First-principles data

With DFT (PBEsol), we obtain for ordered Sr2Si0.5Ge0.5O4 (space group F222) an energy of mixing ΔE_mix (reference states: Sr2GeO4 and Sr2SiO4, both in space group Fddd) of 3.396 meV per atom.